DFT results

P4 S3 Sc8 (No. 12) by r2SCAN -> nearest-neighbour Sc–P distance 2.56 angstrom, nearest-neighbour Sc–S distance 2.62 angstrom
Ca1 Ga1 In1 Pt1 (No. 12) by r2SCAN -> nearest-neighbour Pt–Ga distance 2.59 angstrom, nearest-neighbour Pt–In distance 2.80 angstrom, nearest-neighbour Ca–Pt distance 2.94 angstrom
Bi4MgO9 (P2/c) by r2SCAN -> nearest-neighbour Bi–O distance 2.04 angstrom, nearest-neighbour Mg–O distance 2.04 angstrom
Cr1 Ir2 Rh1 (No. 40) by r2SCAN -> nearest-neighbour Cr–Ir distance 2.65 angstrom, nearest-neighbour Cr–Rh distance 2.65 angstrom
Cl8 K3 Mg1 Rb3 (No. 166) by r²SCAN+rVV10 -> nearest-neighbour Mg–Cl distance 2.56 angstrom, nearest-neighbour K–Cl distance 3.08 angstrom, nearest-neighbour Rb–Cl distance 3.21 angstrom
NaBa2AmO6 (Fm-3m) by r2SCAN -> nearest-neighbour Am–O distance 1.97 angstrom, nearest-neighbour Na–O distance 2.27 angstrom, nearest-neighbour Ba–O distance 3.00 angstrom
Mn1 Sc2 Si2 Ti1 (No. 115) by r2SCAN -> nearest-neighbour Mn–Si distance 2.61 angstrom, nearest-neighbour Ti–Si distance 2.61 angstrom, nearest-neighbour Sc–Si distance 2.80 angstrom
VRuAg2 (P4/nmm) by r2SCAN -> nearest-neighbour V–Ru distance 2.46 angstrom, Ag–Ag nearest-neighbor distance 2.88 angstrom
F7 Ir1 La1 (No. 14) by r2SCAN -> nearest-neighbour Ir–F distance 1.92 angstrom, nearest-neighbour La–F distance 2.31 angstrom
C24H22CoN8O4S2 (No. 2) by r²SCAN+rVV10 -> nearest-neighbour O–H distance 0.97 angstrom, nearest-neighbour N–H distance 1.02 angstrom, nearest-neighbour C–H distance 1.08 angstrom, nearest-neighbour C–N distance 1.17 angstrom, nearest-neighbour C–O distance 1.22 angstrom, C–C nearest-neighbor distance 1.38 angstrom
C10H8Dy2N4O14S (C2/c) by r²SCAN+rVV10 -> nearest-neighbour Dy–O distance 2.28 angstrom
Br8 K3 Mg1 Tl3 (No. 166) by r²SCAN+rVV10 -> nearest-neighbour Mg–Br distance 2.72 angstrom, nearest-neighbour K–Br distance 3.21 angstrom, nearest-neighbour Tl–Br distance 3.28 angstrom
F3 In1 Tl1 (No. 139) by r2SCAN -> nearest-neighbour In–F distance 2.11 angstrom, nearest-neighbour Tl–F distance 2.82 angstrom
Ba4 F2 O3 (No. 12) by r2SCAN -> nearest-neighbour Ba–O distance 2.59 angstrom, nearest-neighbour Ba–F distance 2.67 angstrom
Al2 Ca1 Y3 (No. 51) by r2SCAN -> nearest-neighbour Y–Al distance 3.02 angstrom, Ca–Ca nearest-neighbor distance 3.35 angstrom, Y–Y nearest-neighbor distance 3.35 angstrom
B1 F1 H4 N1 O4 P1 (No. 198) by r2SCAN -> nearest-neighbour N–H distance 1.02 angstrom, nearest-neighbour B–F distance 1.40 angstrom, nearest-neighbour B–O distance 1.46 angstrom, nearest-neighbour P–O distance 1.50 angstrom
Ca1 O4 Rb2 Th1 (No. 10) by r2SCAN -> nearest-neighbour Th–O distance 2.28 angstrom, nearest-neighbour Ca–O distance 2.43 angstrom, nearest-neighbour Rb–O distance 2.88 angstrom
Na3 Te6 Ti2 V1 (No. 12) by r²SCAN+rVV10 -> nearest-neighbour Ti–Te distance 2.76 angstrom, nearest-neighbour V–Te distance 2.82 angstrom, nearest-neighbour Na–Te distance 3.11 angstrom
Cu1 Ni1 Zn1 (No. 15) by r2SCAN -> nearest-neighbour Ni–Zn distance 2.49 angstrom, nearest-neighbour Cu–Zn distance 2.50 angstrom
Ge1 S2 Sc4 Se1 (No. 10) by r2SCAN -> nearest-neighbour Sc–S distance 2.60 angstrom, nearest-neighbour Sc–Ge distance 2.65 angstrom, nearest-neighbour Sc–Se distance 2.72 angstrom
Au2 Hf2 Mg1 (No. 127) by r2SCAN -> nearest-neighbour Hf–Au distance 2.76 angstrom, nearest-neighbour Mg–Au distance 2.93 angstrom
O12 Rb2 W3 Zr1 (No. 5) by r2SCAN -> nearest-neighbour W–O distance 1.78 angstrom, nearest-neighbour Zr–O distance 2.08 angstrom, nearest-neighbour Rb–O distance 2.92 angstrom
Co3 Zn1 Zr4 (No. 25) by r2SCAN -> nearest-neighbour Zr–Co distance 2.58 angstrom, nearest-neighbour Co–Zn distance 2.62 angstrom
La2 Pd5 (No. 66) by r2SCAN -> Pd–Pd nearest-neighbor distance 2.79 angstrom, nearest-neighbour La–Pd distance 2.97 angstrom
Ru2 W1 Zn1 (No. 225) by r2SCAN -> nearest-neighbour Ru–Zn distance 2.63 angstrom, nearest-neighbour W–Ru distance 2.63 angstrom
Sc2IrGe3 (Cm) by r2SCAN -> nearest-neighbour Ir–Ge distance 2.40 angstrom, nearest-neighbour Sc–Ir distance 2.75 angstrom, nearest-neighbour Sc–Ge distance 2.82 angstrom
Br6 Fr2 Sc1 Tl1 (No. 225) by r²SCAN+rVV10 -> nearest-neighbour Sc–Br distance 2.64 angstrom, nearest-neighbour Tl–Br distance 3.12 angstrom, nearest-neighbour Fr–Br distance 4.07 angstrom
Pt4 Rh1 V5 (No. 123) by r2SCAN -> nearest-neighbour V–Rh distance 2.64 angstrom, Pt–Pt nearest-neighbor distance 2.71 angstrom, V–V nearest-neighbor distance 2.71 angstrom
Cs1 Rh3 S5 (No. 12) by r2SCAN -> nearest-neighbour Rh–S distance 2.32 angstrom, nearest-neighbour Cs–S distance 3.35 angstrom
Sr2Pt2Zn (C2/c) by r2SCAN -> nearest-neighbour Pt–Zn distance 2.61 angstrom, nearest-neighbour Sr–Pt distance 3.14 angstrom
Ag2 Ba1 O7 Ta2 (No. 139) by r2SCAN -> nearest-neighbour Ta–O distance 1.89 angstrom, nearest-neighbour Ag–O distance 2.38 angstrom, nearest-neighbour Ba–O distance 2.81 angstrom
ordered Ba1.5Sr1.5Ga2 (No. 38) by r2SCAN -> Ga–Ga nearest-neighbor distance 2.49 angstrom, nearest-neighbour Sr–Ga distance 3.45 angstrom, nearest-neighbour Ba–Ga distance 3.46 angstrom